First-principles data

Calculations on Au1 I3 K1 [P2₁/c, No. 14] with r2SCAN+rVV10 yield a slope of E_g versus pressure of -228 meV/GPa, a calculated ∂E_g/∂(ln V) of 3.22 eV, a calculated volume deformation potential of the minimum direct band gap of 3.02 eV and a bulk modulus of 14.1 GPa.

With DFT-r2SCAN, we obtain for Ge1 Pd6 Sc1 [Amm2, No. 38] a first-neighbor distance r(Pd–Ge) of 2.62 Å and a first-neighbor distance r(Sc–Pd) of 2.70 Å.

Calculations on Y2TiVO6 [P21/c] with r2SCAN+U yield a n(O 2p) per atom summed over filled states of 5.0 and a centroid of the occupied O 2p PDOS (E_VBM = 0) of -4.96 eV.

With r2SCAN+rVV10, we obtain for Mn1 Sc1 Sn2 Te5 [Cmc2₁, No. 36] a n(Sn 5p) per atom summed over filled states of 2.0, a n(Te 5s) per atom summed over filled states of 1.8, a normalized first moment of the occupied Te 5s projected density of states about E_F of -10.86 eV, a n(Te 5p) per atom summed over filled states of 4.5 and a normalized first moment of the occupied Te 5p projected density of states about E_F of -2.26 eV.

Calculations on Fe2 Na3 S4 [Pnma, No. 62] with DFT-r2SCAN yield a Néel temperature of 190 K, a T_MF of 1050 K, a paramagnetic Curie–Weiss temperature of -407 K, a total magnon bandwidth W_mag of 138 meV, a fastest spin-wave speed of 37 km s⁻¹ and a lowest spin-wave speed c_min of 11 km s⁻¹.

With DFT-r2SCAN, we obtain for As2 Pd4 Sn2 Sr3 [P3̄m1, No. 164] a wavelength of the reflectance dip of 530 nm and a reflectivity at the dip wavelength of 38 %.

Calculations on Br2 La1 S2 Sb1 [P2₁/c, No. 14] with r2SCAN+rVV10 yield a mean atoms-in-molecules (AIM) charge on La of 2.00 e, a mean atoms-in-molecules (AIM) charge on Sb of 1.31 e, a mean atoms-in-molecules (AIM) charge on S of -0.96 e and a mean atoms-in-molecules (AIM) charge on Br of -0.69 e.

With DFT-r2SCAN, we obtain for O2 Sc4 Si3 Y2 [I4/mmm, No. 139] a bare Drude plasma energy of 2.07 eV, a minimum unscreened plasma energy over polarizations of 1.28 eV, a lowest plasmon excitation energy of 9.53 eV, a solar absorptance α_s (opaque) of 56 %, a visible light transmittance of a 10 nm film of 33 % and a width of the energy range where the principal components of Re ε differ in sign of 0.00 eV.

Calculations on Cl6 Mn1 Ra2 [P2₁/c, No. 14] with r2SCAN+U+rVV10 yield a magnitude of m_s(Mn) with SOC of 4.47 μ_B.

With DFT-r2SCAN, we obtain for P3 S2 Se1 Y6 [C2/m, No. 12] a normalized first moment of the occupied S 3p projected density of states about E_F of -5.10 eV.

With DFT-r2SCAN, we obtain for Ge1 In1 La3 [Fmmm, No. 69] a nearest-neighbour In–In distance of 2.88 Å and a first-neighbor distance r(La–Ge) of 3.16 Å.

With DFT-r2SCAN, we obtain for HfTaSn [I4/mmm] a CIELAB lightness L* of 76, a CIELAB a* of 2, a color parameter b* of 1 and a CIELAB chroma of 2.

Calculations on Al1 Fe1 O6 Te1 [P3̄1c, No. 163] with r2SCAN+U yield an energy offset ΔE to the next same-spin valence band of 0.02 eV.

Calculations on Cu2 Ni3 Ti2 [C2/m, No. 12] with DFT-r2SCAN yield a resistivity × MFP, worst axis of 23.5 ×10⁻¹⁶ Ω m².

With DFT-r2SCAN, we obtain for As1 O2 Sc2 [I4/mmm, No. 139] a plasma frequency of 4.98 eV, a square root of the mean-square Fermi velocity of 10.7 ×10⁵ m/s, an electrical resistivity times electron MFP of 21.2 ×10⁻¹⁶ Ω m², a minimum plasma energy ħω_p of 0.44 eV, a maximum Drude plasma frequency of 6.09 eV and a resistivity × MFP along the best axis of 14.2 ×10⁻¹⁶ Ω m².

Calculations on Br2 Eu1 O2 Sr1 V1 [I4mm, No. 107] with DFT-HSE06 yield a calculated lowest direct bandgap of 2.39 eV.

With r2SCAN+rVV10, we obtain for Bi3 Ge1 Pt2 [Pm, No. 6] an E_form of -0.25 eV/atom.

Calculations on Ca1 S5 Sn2 [Pmmn, No. 59] with r2SCAN+rVV10 yield an a-axis electron effective mass of 0.23 mₑ, an electron effective mass along c of 0.40 mₑ and a conduction-band effective mass along b of 0.67 mₑ.

With DFT-r2SCAN, we obtain for As1 Ga1 Ni2 [P2₁/c, No. 14] an absorptive part of the interband relative permittivity at 0.5 eV of 62, an absorptive part of the interband relative permittivity at 0.75 eV of 38, an absorptive part of the interband relative permittivity at 1 eV of 28, an absorptive part of the interband relative permittivity at 1.25 eV of 29, an absorptive part of the interband relative permittivity at 1.5 eV of 27 and an absorptive part of the interband relative permittivity at 2 eV of 21.

With DFT-r2SCAN, we obtain for Al2 Mg3 N4 [C2/c, No. 15] a n(Al 3p) per atom summed over filled states of 0.9, a centroid of the occupied Al 3p PDOS (E_VBM = 0) of -3.35 eV, a n(N 2p) per atom summed over filled states of 4.8 and a centroid of the occupied N 2p PDOS (E_VBM = 0) of -2.18 eV.

With DFT-r2SCAN, we obtain for Ca1 Ga1 In1 La1 [F4̄3m, No. 216] a n(In 5p) per atom summed over filled states of 2.3, a normalized first moment of the occupied In 5p projected density of states about E_F of -1.54 eV, a n(Ga 4s) per atom summed over filled states of 1.4, a normalized first moment of the occupied Ga 4s projected density of states about E_F of -5.91 eV, a n(Ga 4p) per atom summed over filled states of 2.3 and a normalized first moment of the occupied Ga 4p projected density of states about E_F of -1.54 eV.

Calculations on Ba1 Mn4 Se8 [R3̄m, No. 166] with r2SCAN+rVV10 yield a G of 9.3 GPa, a Young's modulus (Y) of 25.1 GPa, a Poisson ratio (ν) of 0.35, a volumetric mass density of 4.62 g/cc, a bulk modulus of 27.0 GPa and a universal elastic anisotropy (A_U) of 8.9.

Calculations on Co2 H6 Hf1 Th1 [R3̄m, No. 166] with DFT-HSE06 yield a calculated electronic band gap of 0.00 eV.

With DFT-r2SCAN, we obtain for Bi4 O11 Ru2 [P1̄, No. 2] an electron effective mass of 0.62 mₑ.

With r2SCAN with spin–orbit coupling, we obtain for O6 Sn1 Sr2 Zr1 [P2₁/c, No. 14] a band gap E_g including spin-orbit coupling (r2SCAN) of 4.87 eV.

With DFT-r2SCAN, we obtain for As4 Cd2 Ge1 [Pnma, No. 62] an EFG V_zz (Cd) of 9.92 ×10²¹ V/m², a Cd-site field-gradient asymmetry parameter of 0.20, an EFG V_zz (Ge) of -1.40 ×10²¹ V/m², a Ge-site field-gradient asymmetry parameter of 0.70, an abs(C_Q) for Ge of 6.62 MHz and a max. NQR freq. (Ge) of 1.06 MHz.

Calculations on Ba2 Cu1 In3 [Cm, No. 8] with DFT-r2SCAN yield an EFG V_zz (Cu) of 2.19 ×10²¹ V/m², a Cu-site field-gradient asymmetry parameter of 0.25, an abs(C_Q) for Cu of 11.7 MHz and a max. NQR freq. (Cu) of 5.89 MHz.

Calculations on Au2 Mg2 Zn1 [Immm, No. 71] with DFT-r2SCAN (remark: metallic, and in good metals electrons carry most of the heat) yield a Pugh's ratio B/G of 3.82, a compressional wave velocity of 3.57 km s⁻¹, a transverse elastic wave velocity v_t of 1.57 km s⁻¹, a mean sound speed of 1.78 km s⁻¹, a Debye temperature θ_D of 200 K and a minimum lattice contribution to the thermal conductivity of 0.53 W/(m K).

With DFT-r2SCAN, we obtain for Ir1 Ni5 Rh4 [C2/m, No. 12] an average volume per atom of 12.4 Å³/atom.

Calculations on Ag2 Ca6 Sr1 [C2/m, No. 12] with DFT-r2SCAN yield a 44 component of the elastic stiffness tensor in Voigt notation of 12.9 GPa, a 55 component of the elastic stiffness tensor in Voigt notation of 5.6 GPa, a 66 component of the elastic stiffness tensor in Voigt notation of 11.6 GPa, a 15 component of the elastic stiffness tensor in Voigt notation of -0.3 GPa, a 25 component of the elastic stiffness tensor in Voigt notation of 1.4 GPa and a 35 component of the elastic stiffness tensor in Voigt notation of -4.4 GPa.

With r2SCAN+U+rVV10, we obtain for Cl8 Fe1 Tl5 [F4̄3m, No. 216] a centroid of the occupied Cl 3p PDOS (E_VBM = 0) of -2.14 eV.

With DFT-r2SCAN, we obtain for Co1 Hf1 [Cmcm, No. 63] a resistivity × MFP, worst axis of 146 ×10⁻¹⁶ Ω m².